At the HSE06 on r2SCAN geometries level, an O atom (bonded to 3 In at 2.10 to 2.15 Å) in amorphous In-Zn oxide (In:Zn = 2:1) (defect-free, quenched sample 5) (remark: such values missed their lab check; a learned potential made the glass) shows a ¹⁷O quadrupole coupling constant (C_Q) of 3.50 MHz.
According to r²SCAN, an O atom (neighbours Ga at 1.80 Å (which has 4 O), Ga at 1.84 Å (4 O), Zn at 2.30 Å (3 O); 3.47 Å from the defect) at an O vacancy holding one H (charge -1; as H on metal; the missing O was bonded to 1 Ga and 3 Zn; nearest metals Zn at 1.7 Å, Ga at 1.7 Å, Zn at 1.8 Å, Zn at 2.1 Å and Zn at 3.7 Å) in amorphous ternary oxide containing gallium and zinc in a mole ratio of 1 to 1 (remark: not checked against measurements; a learned potential made the glass; it may ionize in a larger cell; metals trap two of the electrons; without the cell's charged background, about 0.2 eV higher per unit of positive charge; with the core hole its sign may differ) has an initial-state O 1s binding energy relative to the average for oxygen in the defect-free film of -0.22 eV and an O 1s binding energy shift in the initial-state approximation, relative to the same atom without the defect of -0.56 eV.
According to r2SCAN with a full core hole, an O atom (neighbours Ga at 1.84 Å (which has 4 O), Zn at 1.95 Å (4 O), Ga at 1.96 Å (5 O); 2.96 Å from the defect) at an O vacancy (charge 0; the missing O was bonded to 1 In, 1 Ga and 2 Zn; nearest metals In at 1.4 Å, Zn at 1.8 Å, Zn at 2.6 Å, Ga at 3.0 Å and Ga at 3.6 Å) in amorphous InGaZnO_x (In/Ga/Zn molar ratio 3/1/2) (remark: such values missed their lab check; a learned potential made the glass) has an E_onset(with defect) − E_onset(without defect) for the same atom's O K-edge absorption of -0.37 eV and an E_centroid(with defect) − E_centroid(without defect) for the same atom's O K-edge absorption of 0.31 eV.
According to G0W0@ωB97X-D3(BJ)//ωB97X-D3(BJ), gaseous 1-C4H8 (name: 1-butene) (remark: not checked against measurements) has a binding energy of occupied level 10 counted down from the HOMO, degenerate levels counted once of 21.2 eV, a binding energy of occupied level 11 counted down from the HOMO, degenerate levels counted once of 23.5 eV and a binding energy of occupied level 12 counted down from the HOMO, degenerate levels counted once of 25.5 eV.
According to G0W0@ωB97X-D3(BJ)//ωB97X-D3(BJ), gaseous ZnMe(iBu) (name: isobutyl(methyl)zinc) has a binding energy of occupied level 1 counted down from the HOMO, degenerate levels counted once of 9.0 eV.
At the GGA-PBEsol level, the band of the torsion of CH3 bonded to N (4 modes per cell) at the reacting site after the step Hf(NEtMe)4 → Hf(NEtMe)3* + NEtMe* on bare Ge(100), with buckled dimers (p(2×2)) (1.3 nm² cell) (remark: not checked against measurements; another conformer than in r2SCAN+rVV10; the product may have lower forms; rough, from few k-points) shows an IR intensity per cell summed over both in-plane directions of 97 km/mol.
At the r2SCAN ΔSCF level, a hydroxyl's O at interstitial H (charge -1; with two electrons trapped on metals) in amorphous ternary oxide containing indium and gallium in a mole ratio of 2 to 1 (remark: a learned potential made the glass; most sites may ionize in a larger cell; some sites aren't minima in HSE06; some sites include a lasting rearrangement of the glass; most sites are probably less stable than at charge +1) shows a 1-standard-deviation spread of the O 1s XPS chemical shift over 33 sites of 0.50 eV.
According to HISS, Sn on Ga's site next to a vacancy of Ga in InGaZnO4 (P2/m) (with its cations ordered, net spin 1 μB at charge +1 and 2 μB at charge 0, in a metastable form at charge +1) (remark: may be a broken-symmetry spin state; one charge is never the lowest (negative U); the spin is unsure; such values missed their lab check) has a vertical emission energy for recombination of a conduction band electron with the defect in charge state +1 of 1.51 eV, a vertical absorption energy for exciting an electron from the defect at charge 0 to the conduction band of 4.01 eV and an E_opt (vertical), hole photoionization to the valence band from charge +1 of 2.53 eV.
At the r²SCAN level, Co at the coincidence-site interface formed by Ir(111) and wurtzite-type AlN(000-1) with N termination (one solute atom per 0.77 nm², matched at 4:3 surface cells, rotated by 30°, AlN strained by 1% and 1%) (remark: not checked against measurements; an idealized interface, with no sites tried inside the AlN; the fracture surfaces are metastable) shows a solute free-surface segregation energy, Ir fracture surface vs bulk Ir substitutional site (negative if favourable) of -1.81 eV.
According to harmonic transition-state theory on RPBE//rev-vdW-DF2, MoOCl3(ads) → MoCl3(ads) + O(ads) on Mo(110) at a CO precoverage of 10.7 nm⁻² (1.12 nm² cell) (remark: an adsorbed state may be short-lived; it may split as it lands; the saddle has no imaginary mode on a rigid slab; an earlier saddle may be higher; may be too fast, as any rise to the separated fragments isn't counted; the reactant is unbound in this method, so this means little) has a log10 of the forward rate coefficient in s⁻¹ at 200 °C of 10.1, a log10 of the forward rate coefficient in s⁻¹ at 300 °C of 10.5 and a log10 of the forward rate coefficient in s⁻¹ at 400 °C of 10.7.
At the r2SCAN ΔSCF level, the C(O)-Ta(Zr) complex in monoclinic ZrO2 (P21/c, monoclinic) (charge -1, on the O site with 4 Zr at 2.15 to 2.27 Å, atom: Ta with 1 C at 1.98 Å and 6 O at 2.01 to 2.27 Å, part of the defect) (remark: such values missed their lab check, which had only other elements; the frozen core may make Ta's shifts 10 to 20% too large) shows a Ta 4f core-level binding energy shift relative to substitutional Ta on the Zr site in charge state +1 of -1.90 eV, a Ta 4f initial-state CLS vs. Ta_Zr (q = +1) of -1.55 eV and a final-state contribution to the Ta 4f core-level shift relative to Ta on the Zr site in charge state +1 of -0.35 eV.
At the r²SCAN level, the V_Si–I complex in TiSi (Pnma, orthorhombic) (I next to 7 Ti and 3 Si) (remark: not checked against measurements; the lowest interstitial has a host atom off its site, which may take a high barrier to reach; in the undisturbed crystal it would dissolve less, bind to vacancies much more strongly and perhaps move faster; the small cell strains the interstitial, raising its energy) shows a ZPE-uncorrected E_bind(I_i–vacancy) with attraction taken as positive of 6.68 eV and a vacancy trapping energy of interstitial iodine with zero-point correction (positive when trapping is favorable) of 6.68 eV.
According to harmonic transition-state theory on RPBE//rev-vdW-DF2, IrF6* → IrF5* + F* on Ir(211) precovered with 3.7 Si/nm² (1.09 nm² cell) (remark: it may split as it lands; may be too fast, as any rise to the separated fragments isn't counted; further bonds break past the saddle) has a log10 of the forward rate coefficient in s⁻¹ at 200 °C of 13.0, a log10 of the forward rate coefficient in s⁻¹ at 300 °C of 13.0 and a log10 of the forward rate coefficient in s⁻¹ at 400 °C of 13.0.
According to r2SCAN-D4/SMD//B3LYP-D4, the Si-O hydrolysis step in acidic wet etching of SiO2 (modeled by the Si(OSiH3)(OH)2-OSiH3 cluster) with aqueous H3O⁺ (6 further explicit waters, etchant at 1 mol/L, associative path) (remark: this method missed its lab check; probably too high, as the hydronium must stay beside the bond) has a Gibbs free energy barrier at 25 °C (largest rise from the reactants or any preceding minimum) of 75.9 kJ mol⁻¹ and a log10 of the pseudo-first-order Eyring rate constant per bond in s⁻¹ at 25 °C and 1 mol/L etchant of -0.5.
At the PBEsol on HSE06 geometries level, the Be(B)-C(N) complex in BN (F-43m, cubic) (charge -1, spin 1/2, about C3v symmetry, nucleus: B with 1 C at 1.55 Å and 3 N at 1.57 to 1.59 Å, 1.55 Å from the atom with the most spin, mean of 3 alike) shows an isotropic hyperfine parameter a for ¹¹B of -10.1 MHz, a ¹¹B anisotropic hyperfine constant b (A∥ = a + 2b) of 2.73 MHz, an e²qQ/h for ¹¹B of -1.55 MHz and a Voronoi atomic spin population ρ of 0.010 electrons.
According to r²SCAN, an unsupported Ø 0.82 nm nanowire with [10-10] axial orientation, made of NbSi2 (P6222, hexagonal) (30 atoms per repeat, as Nb10Si20, 300 K, current along the wire, by projection on atomic spheres) (remark: magnetic here, unlike the bulk, perhaps spuriously; its moments gain little, and may vanish with more k-points) has a fraction of the ballistic conductance carried by undercoordinated atoms of 88.0 %.